Relaxed structures from a DFT study of the W vacancy on Si-terminated C11b WSi2(112)

They can include metastable forms and reference structures, such as a clean host or a free molecule. Learned potentials proposed many of the starting structures, and made any amorphous part.

A slab (Si90W35), relaxed in r2SCAN with the first 54 atoms held:
125
Lattice="-4.5145 13.6248 0 -13.5435 0 0 0 0 24" pbc="T T F"
Si -10.197 2.271 6.5
Si -5.683 2.271 6.5
Si -1.168 2.271 6.5
Si -14.712 6.812 6.5
Si -10.197 6.812 6.5
Si -5.683 6.812 6.5
Si -14.712 11.354 6.5
Si -10.197 11.354 6.5
Si -5.683 11.354 6.5
Si -11.342 0 7.166
Si -6.827 0 7.166
Si -2.313 0 7.166
Si -11.342 4.542 7.166
Si -6.827 4.542 7.166
Si -2.313 4.542 7.166
Si -15.856 9.083 7.166
Si -11.342 9.083 7.166
Si -6.827 9.083 7.166
W -12.456 2.271 7.814
W -7.941 2.271 7.814
W -3.427 2.271 7.814
W -12.456 6.812 7.814
W -7.941 6.812 7.814
W -3.427 6.812 7.814
W -16.97 11.354 7.814
W -12.456 11.354 7.814
W -7.941 11.354 7.814
Si -9.055 0 8.463
Si -4.54 0 8.463
Si -0.026 0 8.463
Si -13.569 4.542 8.463
Si -9.055 4.542 8.463
Si -4.54 4.542 8.463
Si -13.569 9.083 8.463
Si -9.055 9.083 8.463
Si -4.54 9.083 8.463
Si -10.2 2.271 9.129
Si -5.685 2.271 9.129
Si -1.17 2.271 9.129
Si -14.714 6.812 9.129
Si -10.2 6.812 9.129
Si -5.685 6.812 9.129
Si -14.714 11.354 9.129
Si -10.2 11.354 9.129
Si -5.685 11.354 9.129
W -11.313 0 9.777
W -6.799 0 9.777
W -2.284 0 9.777
W -11.313 4.542 9.777
W -6.799 4.542 9.777
W -2.284 4.542 9.777
W -15.828 9.083 9.777
W -11.313 9.083 9.777
W -6.799 9.083 9.777
Si -12.446 2.278 10.426
Si -7.942 2.274 10.408
Si -3.422 2.278 10.388
Si -12.449 6.813 10.434
Si -7.939 6.809 10.417
Si -3.415 6.809 10.428
Si -12.449 11.348 10.435
Si -16.962 11.365 10.437
Si -7.934 11.352 10.428
Si -0.037 0.013 11.099
Si -13.587 4.544 11.104
Si -9.041 4.541 11.112
Si -13.581 9.074 11.102
Si -9.068 9.078 11.097
Si -4.548 9.096 11.103
Si -13.583 13.615 11.098
Si -9.065 13.604 11.086
Si -4.531 4.548 11.162
W -10.186 2.261 11.738
W -1.164 2.269 11.723
W -14.703 6.82 11.738
W -10.186 6.815 11.743
W -5.676 6.83 11.727
W -10.195 11.335 11.729
W -14.711 11.353 11.742
W -5.669 2.254 11.757
W -5.689 11.371 11.763
Si -11.343 0.012 12.342
Si -2.312 0.027 12.33
Si -11.339 4.552 12.338
Si -15.854 9.099 12.335
Si -11.345 9.086 12.342
Si -6.825 9.113 12.328
Si -11.344 13.577 12.332
Si -6.729 4.541 12.351
Si -2.276 4.55 12.472
Si -3.423 2.29 12.993
Si -7.942 2.268 13.124
Si -12.403 2.252 13.219
Si -12.424 6.803 13.243
Si -7.912 6.802 13.151
Si -3.438 6.786 13.18
Si -16.937 11.344 13.237
Si -7.927 11.345 13.237
Si -12.412 11.334 13.284
W -13.562 4.533 13.635
W -9.066 4.541 13.648
W -9.111 13.608 13.62
W -0.08 0.033 13.651
W -13.62 9.075 13.651
W -9.092 9.078 13.654
W -4.597 9.103 13.656
W -13.615 13.621 13.651
Si -10.144 2.232 14.327
Si -1.151 2.349 14.345
Si -5.549 6.637 14.336
Si -10.153 6.765 14.33
Si -14.675 11.302 14.338
Si -10.19 11.345 14.33
Si -5.566 2.415 14.387
Si -14.722 6.643 14.371
Si -5.641 11.318 14.361
Si -15.931 8.689 14.75
Si -6.878 8.801 14.738
Si -6.881 0.193 14.755
Si -11.393 4.312 14.796
Si -6.841 4.559 14.779
Si -11.411 8.875 14.802
Si -15.95 13.347 14.802
Si -6.889 13.398 14.778
Si -3.421 1.941 15.411

A slab (Si90W35), relaxed in r2SCAN with the first 54 atoms held:
125
Lattice="-4.5145 13.6248 0 -13.5435 0 0 0 0 24" pbc="T T F"
Si -10.197 2.271 6.5
Si -5.683 2.271 6.5
Si -1.168 2.271 6.5
Si -14.712 6.812 6.5
Si -10.197 6.812 6.5
Si -5.683 6.812 6.5
Si -14.712 11.354 6.5
Si -10.197 11.354 6.5
Si -5.683 11.354 6.5
Si -11.342 0 7.166
Si -6.827 0 7.166
Si -2.313 0 7.166
Si -11.342 4.542 7.166
Si -6.827 4.542 7.166
Si -2.313 4.542 7.166
Si -15.856 9.083 7.166
Si -11.342 9.083 7.166
Si -6.827 9.083 7.166
W -12.456 2.271 7.814
W -7.941 2.271 7.814
W -3.427 2.271 7.814
W -12.456 6.812 7.814
W -7.941 6.812 7.814
W -3.427 6.812 7.814
W -16.97 11.354 7.814
W -12.456 11.354 7.814
W -7.941 11.354 7.814
Si -9.055 0 8.463
Si -4.54 0 8.463
Si -0.026 0 8.463
Si -13.569 4.542 8.463
Si -9.055 4.542 8.463
Si -4.54 4.542 8.463
Si -13.569 9.083 8.463
Si -9.055 9.083 8.463
Si -4.54 9.083 8.463
Si -10.2 2.271 9.129
Si -5.685 2.271 9.129
Si -1.17 2.271 9.129
Si -14.714 6.812 9.129
Si -10.2 6.812 9.129
Si -5.685 6.812 9.129
Si -14.714 11.354 9.129
Si -10.2 11.354 9.129
Si -5.685 11.354 9.129
W -11.313 0 9.777
W -6.799 0 9.777
W -2.284 0 9.777
W -11.313 4.542 9.777
W -6.799 4.542 9.777
W -2.284 4.542 9.777
W -15.828 9.083 9.777
W -11.313 9.083 9.777
W -6.799 9.083 9.777
Si -12.451 2.277 10.426
Si -7.939 2.272 10.418
Si -3.416 2.278 10.428
Si -12.445 6.81 10.421
Si -7.938 6.81 10.408
Si -3.416 6.804 10.388
Si -16.962 11.361 10.427
Si -12.448 11.351 10.434
Si -7.933 11.361 10.43
Si -0.04 0.012 11.095
Si -13.584 4.542 11.103
Si -9.043 4.537 11.115
Si -4.531 4.532 11.142
Si -13.582 9.076 11.098
Si -9.066 9.087 11.099
Si -4.548 9.107 11.091
Si -13.587 13.619 11.099
Si -9.063 13.614 11.098
W -10.191 2.264 11.749
W -5.679 2.252 11.726
W -1.16 2.264 11.716
W -14.702 6.822 11.723
W -10.181 6.816 11.747
W -10.199 11.34 11.744
W -5.681 11.371 11.733
W -5.657 6.814 11.769
W -14.713 11.354 11.764
Si -11.345 0.002 12.342
Si -2.323 0.03 12.349
Si -11.335 4.544 12.34
Si -6.729 4.54 12.341
Si -15.851 9.062 12.332
Si -11.341 9.087 12.346
Si -6.821 9.125 12.331
Si -11.341 13.612 12.342
Si -2.268 4.522 12.478
Si -3.412 6.8 13
Si -7.937 6.791 13.12
Si -7.927 2.248 13.158
Si -12.437 2.267 13.233
Si -3.395 2.271 13.197
Si -12.403 6.811 13.206
Si -12.425 11.327 13.233
Si -16.959 11.379 13.207
Si -7.903 11.355 13.236
W -0.086 0.009 13.65
W -13.555 4.556 13.635
W -4.589 9.104 13.626
W -9.12 13.61 13.645
W -9.102 0.002 13.659
W -9.063 4.538 13.655
W -13.624 9.061 13.656
W -9.094 9.079 13.658
Si -10.158 2.269 14.337
Si -5.615 2.293 14.299
Si -1.212 2.402 14.339
Si -14.702 6.725 14.341
Si -10.143 6.768 14.335
Si -10.161 11.309 14.337
Si -5.658 11.321 14.336
Si -5.547 6.599 14.398
Si -14.69 11.396 14.352
Si -6.881 8.732 14.733
Si -11.426 0.106 14.811
Si -11.389 4.445 14.807
Si -6.806 4.381 14.764
Si -11.431 8.814 14.814
Si -15.916 9.291 14.785
Si -11.404 13.401 14.797
Si -6.901 13.396 14.799
Si -3.418 7.133 15.425

A slab (Si90W35), relaxed in r2SCAN with the first 54 atoms held:
125
Lattice="-4.5145 13.6248 0 -13.5435 0 0 0 0 24" pbc="T T F"
Si -10.197 2.271 6.5
Si -5.683 2.271 6.5
Si -1.168 2.271 6.5
Si -14.712 6.812 6.5
Si -10.197 6.812 6.5
Si -5.683 6.812 6.5
Si -14.712 11.354 6.5
Si -10.197 11.354 6.5
Si -5.683 11.354 6.5
Si -11.342 0 7.166
Si -6.827 0 7.166
Si -2.313 0 7.166
Si -11.342 4.542 7.166
Si -6.827 4.542 7.166
Si -2.313 4.542 7.166
Si -15.856 9.083 7.166
Si -11.342 9.083 7.166
Si -6.827 9.083 7.166
W -12.456 2.271 7.814
W -7.941 2.271 7.814
W -3.427 2.271 7.814
W -12.456 6.812 7.814
W -7.941 6.812 7.814
W -3.427 6.812 7.814
W -16.97 11.354 7.814
W -12.456 11.354 7.814
W -7.941 11.354 7.814
Si -9.055 0 8.463
Si -4.54 0 8.463
Si -0.026 0 8.463
Si -13.569 4.542 8.463
Si -9.055 4.542 8.463
Si -4.54 4.542 8.463
Si -13.569 9.083 8.463
Si -9.055 9.083 8.463
Si -4.54 9.083 8.463
Si -10.2 2.271 9.129
Si -5.685 2.271 9.129
Si -1.17 2.271 9.129
Si -14.714 6.812 9.129
Si -10.2 6.812 9.129
Si -5.685 6.812 9.129
Si -14.714 11.354 9.129
Si -10.2 11.354 9.129
Si -5.685 11.354 9.129
W -11.313 0 9.777
W -6.799 0 9.777
W -2.284 0 9.777
W -11.313 4.542 9.777
W -6.799 4.542 9.777
W -2.284 4.542 9.777
W -15.828 9.083 9.777
W -11.313 9.083 9.777
W -6.799 9.083 9.777
Si -12.453 2.273 10.411
Si -7.93 2.274 10.421
Si -3.426 2.276 10.416
Si -12.449 6.813 10.42
Si -7.932 6.818 10.426
Si -3.421 6.809 10.416
Si -16.959 11.36 10.43
Si -12.446 11.361 10.429
Si -7.931 11.356 10.429
Si -9.068 0.002 11.098
Si -13.591 4.542 11.113
Si -9.055 4.539 11.09
Si -4.524 4.541 11.113
Si -13.575 9.095 11.104
Si -9.066 9.079 11.098
Si -4.552 9.085 11.1
Si -9.07 13.617 11.097
Si -4.547 13.617 11.097
W -10.191 2.273 11.723
W -5.676 2.264 11.744
W -1.161 2.251 11.714
W -14.698 6.817 11.73
W -5.671 6.817 11.744
W -10.19 11.349 11.745
W -5.675 11.352 11.748
W -10.197 6.802 11.751
W -14.706 11.366 11.751
Si -6.828 0.007 12.34
Si -2.313 0.001 12.349
Si -6.81 4.551 12.341
Si -15.848 9.117 12.332
Si -11.335 9.087 12.344
Si -6.819 9.091 12.348
Si -11.346 0.036 12.357
Si -11.296 4.532 12.36
Si -2.216 4.536 12.358
Si -12.458 2.297 13.127
Si -3.39 6.785 13.136
Si -3.419 2.245 13.161
Si -7.875 2.253 13.226
Si -12.47 6.812 13.192
Si -7.892 6.8 13.229
Si -16.941 11.347 13.208
Si -12.423 11.334 13.211
Si -7.906 11.335 13.214
W -9.08 4.548 13.622
W -4.549 4.544 13.647
W -9.095 9.086 13.649
W -9.113 0.012 13.654
W -0.088 0.024 13.659
W -13.621 9.091 13.658
W -4.578 9.08 13.66
W -9.111 13.621 13.652
Si -5.623 2.239 14.349
Si -10.1 2.279 14.303
Si -1.19 2.28 14.299
Si -14.59 6.577 14.348
Si -5.617 6.753 14.341
Si -10.155 11.3 14.341
Si -5.63 11.318 14.341
Si -10.18 6.723 14.356
Si -14.653 11.306 14.356
Si -15.917 8.671 14.731
Si -11.614 4.215 14.757
Si -6.892 4.3 14.797
Si -2.304 4.421 14.792
Si -11.407 8.793 14.793
Si -6.906 8.782 14.811
Si -15.967 13.256 14.804
Si -11.436 13.307 14.797
Si -6.915 13.351 14.81

A slab (Si90W35), relaxed in r2SCAN with the first 54 atoms held:
125
Lattice="-4.5145 13.6248 0 -13.5435 0 0 0 0 24" pbc="T T F"
Si -10.197 2.271 6.5
Si -5.683 2.271 6.5
Si -1.168 2.271 6.5
Si -14.712 6.812 6.5
Si -10.197 6.812 6.5
Si -5.683 6.812 6.5
Si -14.712 11.354 6.5
Si -10.197 11.354 6.5
Si -5.683 11.354 6.5
Si -11.342 0 7.166
Si -6.827 0 7.166
Si -2.313 0 7.166
Si -11.342 4.542 7.166
Si -6.827 4.542 7.166
Si -2.313 4.542 7.166
Si -15.856 9.083 7.166
Si -11.342 9.083 7.166
Si -6.827 9.083 7.166
W -12.456 2.271 7.814
W -7.941 2.271 7.814
W -3.427 2.271 7.814
W -12.456 6.812 7.814
W -7.941 6.812 7.814
W -3.427 6.812 7.814
W -16.97 11.354 7.814
W -12.456 11.354 7.814
W -7.941 11.354 7.814
Si -9.055 0 8.463
Si -4.54 0 8.463
Si -0.026 0 8.463
Si -13.569 4.542 8.463
Si -9.055 4.542 8.463
Si -4.54 4.542 8.463
Si -13.569 9.083 8.463
Si -9.055 9.083 8.463
Si -4.54 9.083 8.463
Si -10.2 2.271 9.129
Si -5.685 2.271 9.129
Si -1.17 2.271 9.129
Si -14.714 6.812 9.129
Si -10.2 6.812 9.129
Si -5.685 6.812 9.129
Si -14.714 11.354 9.129
Si -10.2 11.354 9.129
Si -5.685 11.354 9.129
W -11.313 0 9.777
W -6.799 0 9.777
W -2.284 0 9.777
W -11.313 4.542 9.777
W -6.799 4.542 9.777
W -2.284 4.542 9.777
W -15.828 9.083 9.777
W -11.313 9.083 9.777
W -6.799 9.083 9.777
Si -12.453 2.272 10.412
Si -7.93 2.274 10.421
Si -3.426 2.276 10.416
Si -12.449 6.813 10.42
Si -7.932 6.818 10.426
Si -3.421 6.809 10.416
Si -16.959 11.36 10.43
Si -12.446 11.361 10.429
Si -7.931 11.356 10.429
Si -9.068 0.002 11.098
Si -13.591 4.542 11.113
Si -9.055 4.539 11.09
Si -4.523 4.541 11.113
Si -13.575 9.096 11.104
Si -9.066 9.079 11.098
Si -4.552 9.085 11.1
Si -9.07 13.617 11.097
Si -4.547 13.616 11.097
W -10.19 2.273 11.723
W -5.676 2.264 11.743
W -1.161 2.25 11.714
W -14.698 6.818 11.73
W -5.671 6.817 11.744
W -10.19 11.349 11.745
W -5.675 11.352 11.748
W -10.197 6.802 11.751
W -14.706 11.366 11.751
Si -6.827 0.007 12.34
Si -2.313 0.001 12.349
Si -6.81 4.551 12.341
Si -15.848 9.116 12.332
Si -11.335 9.088 12.343
Si -6.818 9.091 12.349
Si -11.346 0.036 12.358
Si -11.296 4.532 12.36
Si -2.216 4.536 12.359
Si -12.458 2.297 13.127
Si -3.391 6.785 13.136
Si -3.419 2.244 13.161
Si -7.875 2.253 13.226
Si -12.471 6.812 13.192
Si -7.891 6.8 13.228
Si -16.941 11.347 13.208
Si -12.423 11.335 13.212
Si -7.906 11.335 13.213
W -9.08 4.548 13.622
W -4.549 4.544 13.647
W -9.095 9.086 13.649
W -9.113 0.013 13.654
W -0.089 0.024 13.659
W -13.621 9.092 13.658
W -4.578 9.079 13.66
W -9.111 13.621 13.652
Si -5.623 2.239 14.349
Si -10.099 2.279 14.303
Si -1.189 2.28 14.298
Si -14.589 6.576 14.347
Si -5.617 6.752 14.341
Si -10.154 11.299 14.341
Si -5.63 11.317 14.341
Si -10.177 6.723 14.357
Si -14.653 11.307 14.356
Si -15.916 8.672 14.731
Si -11.615 4.213 14.756
Si -6.892 4.301 14.796
Si -2.305 4.42 14.792
Si -11.408 8.788 14.791
Si -6.906 8.781 14.811
Si -15.968 13.256 14.805
Si -11.435 13.307 14.797
Si -6.915 13.348 14.81

A slab (Si90W35), relaxed in r2SCAN with the first 54 atoms held:
125
Lattice="-4.5145 13.6248 0 -13.5435 0 0 0 0 24" pbc="T T F"
Si -10.197 2.271 6.5
Si -5.683 2.271 6.5
Si -1.168 2.271 6.5
Si -14.712 6.812 6.5
Si -10.197 6.812 6.5
Si -5.683 6.812 6.5
Si -14.712 11.354 6.5
Si -10.197 11.354 6.5
Si -5.683 11.354 6.5
Si -11.342 0 7.166
Si -6.827 0 7.166
Si -2.313 0 7.166
Si -11.342 4.542 7.166
Si -6.827 4.542 7.166
Si -2.313 4.542 7.166
Si -15.856 9.083 7.166
Si -11.342 9.083 7.166
Si -6.827 9.083 7.166
W -12.456 2.271 7.814
W -7.941 2.271 7.814
W -3.427 2.271 7.814
W -12.456 6.812 7.814
W -7.941 6.812 7.814
W -3.427 6.812 7.814
W -16.97 11.354 7.814
W -12.456 11.354 7.814
W -7.941 11.354 7.814
Si -9.055 0 8.463
Si -4.54 0 8.463
Si -0.026 0 8.463
Si -13.569 4.542 8.463
Si -9.055 4.542 8.463
Si -4.54 4.542 8.463
Si -13.569 9.083 8.463
Si -9.055 9.083 8.463
Si -4.54 9.083 8.463
Si -10.2 2.271 9.129
Si -5.685 2.271 9.129
Si -1.17 2.271 9.129
Si -14.714 6.812 9.129
Si -10.2 6.812 9.129
Si -5.685 6.812 9.129
Si -14.714 11.354 9.129
Si -10.2 11.354 9.129
Si -5.685 11.354 9.129
W -11.313 0 9.777
W -6.799 0 9.777
W -2.284 0 9.777
W -11.313 4.542 9.777
W -6.799 4.542 9.777
W -2.284 4.542 9.777
W -15.828 9.083 9.777
W -11.313 9.083 9.777
W -6.799 9.083 9.777
Si -12.455 2.255 10.383
Si -7.93 2.265 10.417
Si -3.419 2.265 10.406
Si -12.456 6.831 10.428
Si -7.933 6.821 10.433
Si -3.426 6.815 10.414
Si -16.957 11.349 10.427
Si -7.934 11.341 10.43
Si -12.446 11.351 10.434
Si -9.055 4.538 10.998
Si -9.072 0.012 11.128
Si -13.688 4.545 11.063
Si -4.5 4.548 11.095
Si -13.581 9.095 11.118
Si -9.079 9.073 11.116
Si -4.552 9.09 11.094
Si -9.068 13.609 11.098
Si -4.542 13.607 11.102
W -5.667 2.263 11.739
W -14.718 6.824 11.737
W -5.681 6.827 11.735
W -5.673 11.351 11.741
W -10.19 2.301 11.767
W -1.146 2.273 11.788
W -10.197 6.776 11.787
W -10.196 11.347 11.755
W -14.707 11.367 11.764
Si -11.541 4.577 12.091
Si -6.828 9.086 12.343
Si -6.828 13.585 12.34
Si -11.335 0.015 12.379
Si -2.251 4.548 12.398
Si -6.658 4.558 12.401
Si -11.356 9.015 12.389
Si -15.857 9.092 12.355
Si -11.335 13.597 12.351
Si -12.467 2.328 13.037
Si -3.434 2.287 13.129
Si -7.801 2.218 13.161
Si -3.433 6.854 13.151
Si -16.947 11.373 13.199
Si -12.432 11.361 13.204
Si -7.903 11.368 13.227
Si -12.501 6.711 13.255
Si -7.773 6.92 13.316
Si -8.818 4.676 13.415
W -4.47 4.547 13.645
W -4.577 13.614 13.636
W -9.116 0.02 13.722
W -13.625 9.059 13.675
W -9.123 9.072 13.674
W -4.593 9.095 13.65
W -9.092 13.62 13.655
W -11.051 4.484 14.288
Si -14.697 6.754 14.322
Si -10.142 11.405 14.346
Si -5.622 11.413 14.347
Si -5.635 2.416 14.399
Si -5.578 6.746 14.401
Si -14.661 11.385 14.363
Si -9.771 2.375 14.463
Si -1.083 2.548 14.463
Si -9.982 6.791 14.467
Si -2.363 0.443 14.731
Si -6.853 0.299 14.802
Si -15.944 9.371 14.811
Si -11.444 9.44 14.824
Si -6.912 9.43 14.804
Si -11.475 0.352 14.869
Si -2.336 4.682 14.891
Si -12.361 2.602 15.478

A slab (Si90W35), relaxed in r2SCAN with the first 54 atoms held:
125
Lattice="-4.5145 13.6248 0 -13.5435 0 0 0 0 24" pbc="T T F"
Si -10.197 2.271 6.5
Si -5.683 2.271 6.5
Si -1.168 2.271 6.5
Si -14.712 6.812 6.5
Si -10.197 6.812 6.5
Si -5.683 6.812 6.5
Si -14.712 11.354 6.5
Si -10.197 11.354 6.5
Si -5.683 11.354 6.5
Si -11.342 0 7.166
Si -6.827 0 7.166
Si -2.313 0 7.166
Si -11.342 4.542 7.166
Si -6.827 4.542 7.166
Si -2.313 4.542 7.166
Si -15.856 9.083 7.166
Si -11.342 9.083 7.166
Si -6.827 9.083 7.166
W -12.456 2.271 7.814
W -7.941 2.271 7.814
W -3.427 2.271 7.814
W -12.456 6.812 7.814
W -7.941 6.812 7.814
W -3.427 6.812 7.814
W -16.97 11.354 7.814
W -12.456 11.354 7.814
W -7.941 11.354 7.814
Si -9.055 0 8.463
Si -4.54 0 8.463
Si -0.026 0 8.463
Si -13.569 4.542 8.463
Si -9.055 4.542 8.463
Si -4.54 4.542 8.463
Si -13.569 9.083 8.463
Si -9.055 9.083 8.463
Si -4.54 9.083 8.463
Si -10.2 2.271 9.129
Si -5.685 2.271 9.129
Si -1.17 2.271 9.129
Si -14.714 6.812 9.129
Si -10.2 6.812 9.129
Si -5.685 6.812 9.129
Si -14.714 11.354 9.129
Si -10.2 11.354 9.129
Si -5.685 11.354 9.129
W -11.313 0 9.777
W -6.799 0 9.777
W -2.284 0 9.777
W -11.313 4.542 9.777
W -6.799 4.542 9.777
W -2.284 4.542 9.777
W -15.828 9.083 9.777
W -11.313 9.083 9.777
W -6.799 9.083 9.777
Si -12.449 2.27 10.426
Si -7.95 2.274 10.413
Si -3.433 2.262 10.363
Si -12.435 6.83 10.432
Si -7.933 6.808 10.432
Si -3.414 6.815 10.418
Si -7.937 11.343 10.415
Si -16.961 11.354 10.415
Si -12.449 11.36 10.429
Si -13.58 4.545 10.998
Si -9.072 0.017 11.092
Si -9.058 4.547 11.103
Si -4.545 4.544 11.108
Si -13.576 9.12 11.097
Si -9.061 9.073 11.102
Si -4.541 9.067 11.098
Si -9.067 13.601 11.091
Si -4.555 13.618 11.116
W -1.188 2.249 11.694
W -10.197 6.818 11.745
W -10.186 11.348 11.734
W -5.666 11.322 11.712
W -14.725 11.392 11.75
W -10.229 2.282 11.752
W -5.672 2.273 11.763
W -14.701 6.837 11.752
W -5.665 6.802 11.754
Si -6.812 9.048 12.343
Si -11.323 9.117 12.338
Si -6.803 13.512 12.293
Si -11.324 13.611 12.349
Si -11.329 0.043 12.391
Si -11.278 4.546 12.437
Si -6.817 4.537 12.375
Si -2.304 4.649 12.351
Si -15.845 9.11 12.357
Si -3.474 2.183 12.937
Si -3.401 6.831 13.141
Si -7.935 2.279 13.168
Si -7.911 6.835 13.236
Si -17 11.364 13.173
Si -7.915 11.369 13.17
Si -12.558 2.091 13.337
Si -12.395 11.389 13.265
Si -12.295 6.994 13.366
Si -13.495 4.935 13.466
W -9.09 0.014 13.619
W -4.55 0.005 13.64
W -9.05 4.532 13.647
W -13.613 9.141 13.643
W -4.49 4.552 13.692
W -9.084 9.093 13.658
W -4.573 9.054 13.655
W -1.481 3.067 14.133
Si -10.145 11.401 14.338
Si -14.716 11.478 14.349
Si -5.556 11.602 14.32
Si -10.111 2.348 14.373
Si -5.699 2.319 14.399
Si -10.136 6.755 14.415
Si -5.602 6.84 14.357
Si -14.653 7.001 14.37
Si -1.907 0.396 14.526
Si -6.889 0.159 14.813
Si -6.894 4.856 14.83
Si -11.38 9.23 14.83
Si -15.933 9.439 14.825
Si -6.87 9.53 14.75
Si -11.455 0.268 14.861
Si -2.528 5.157 15.21
Si -3.477 1.985 15.402

A slab (Si90W35), relaxed in r2SCAN with the first 54 atoms held:
125
Lattice="-4.5145 13.6248 0 -13.5435 0 0 0 0 24" pbc="T T F"
Si -10.197 2.271 6.5
Si -5.683 2.271 6.5
Si -1.168 2.271 6.5
Si -14.712 6.812 6.5
Si -10.197 6.812 6.5
Si -5.683 6.812 6.5
Si -14.712 11.354 6.5
Si -10.197 11.354 6.5
Si -5.683 11.354 6.5
Si -11.342 0 7.166
Si -6.827 0 7.166
Si -2.313 0 7.166
Si -11.342 4.542 7.166
Si -6.827 4.542 7.166
Si -2.313 4.542 7.166
Si -15.856 9.083 7.166
Si -11.342 9.083 7.166
Si -6.827 9.083 7.166
W -12.456 2.271 7.814
W -7.941 2.271 7.814
W -3.427 2.271 7.814
W -12.456 6.812 7.814
W -7.941 6.812 7.814
W -3.427 6.812 7.814
W -16.97 11.354 7.814
W -12.456 11.354 7.814
W -7.941 11.354 7.814
Si -9.055 0 8.463
Si -4.54 0 8.463
Si -0.026 0 8.463
Si -13.569 4.542 8.463
Si -9.055 4.542 8.463
Si -4.54 4.542 8.463
Si -13.569 9.083 8.463
Si -9.055 9.083 8.463
Si -4.54 9.083 8.463
Si -10.2 2.271 9.129
Si -5.685 2.271 9.129
Si -1.17 2.271 9.129
Si -14.714 6.812 9.129
Si -10.2 6.812 9.129
Si -5.685 6.812 9.129
Si -14.714 11.354 9.129
Si -10.2 11.354 9.129
Si -5.685 11.354 9.129
W -11.313 0 9.777
W -6.799 0 9.777
W -2.284 0 9.777
W -11.313 4.542 9.777
W -6.799 4.542 9.777
W -2.284 4.542 9.777
W -15.828 9.083 9.777
W -11.313 9.083 9.777
W -6.799 9.083 9.777
Si -12.455 2.258 10.398
Si -7.938 2.261 10.387
Si -3.411 2.272 10.404
Si -12.443 6.831 10.396
Si -7.929 6.82 10.418
Si -3.422 6.824 10.416
Si -12.44 11.348 10.423
Si -16.962 11.361 10.428
Si -7.929 11.356 10.434
Si -4.58 4.545 10.993
Si -13.537 4.558 11.045
Si -0.033 0.016 11.102
Si -9.069 4.518 11.075
Si -13.563 9.103 11.102
Si -9.071 9.079 11.101
Si -4.549 9.092 11.104
Si -13.581 13.606 11.079
Si -9.078 13.597 11.083
W -10.178 2.249 11.71
W -10.18 6.786 11.741
W -14.684 6.872 11.682
W -10.201 11.327 11.738
W -14.707 11.351 11.741
W -5.68 2.3 11.818
W -1.15 2.291 11.776
W -5.648 6.751 11.82
W -5.679 11.372 11.761
Si -2.037 4.666 12.236
Si -6.885 4.546 12.341
Si -15.843 9.119 12.341
Si -6.824 9.182 12.333
Si -11.344 0 12.353
Si -2.306 0.008 12.365
Si -11.277 4.529 12.363
Si -11.326 9.048 12.352
Si -11.345 13.569 12.363
Si -3.453 2.223 13.003
Si -7.965 2.197 13.1
Si -12.379 2.269 13.09
Si -3.391 6.845 13.149
Si -7.975 6.73 13.15
Si -12.451 6.774 13.197
Si -16.926 11.336 13.212
Si -12.444 11.291 13.181
Si -7.906 11.32 13.302
W -9.074 4.481 13.636
Si -4.799 4.554 13.592
W -9.094 9.071 13.634
W -4.548 9.133 13.639
W -13.627 13.582 13.618
W -9.107 13.596 13.594
W -0.066 0.007 13.653
W -13.627 9.041 13.671
Si -14.731 6.334 14.238
Si -10.118 2.225 14.32
Si -14.655 11.286 14.345
Si -10.181 11.315 14.332
W -2.455 3.987 14.409
Si -10.196 6.688 14.35
Si -5.615 11.319 14.385
Si -0.804 2.213 14.534
Si -6.746 8.29 14.529
Si -5.785 1.924 14.651
Si -11.732 4.199 14.72
Si -15.914 8.723 14.747
Si -11.373 8.957 14.805
Si -15.95 13.273 14.811
Si -11.447 13.409 14.845
Si -6.89 13.391 14.837
Si -6.971 4.049 14.855
Si -3.505 1.883 15.473
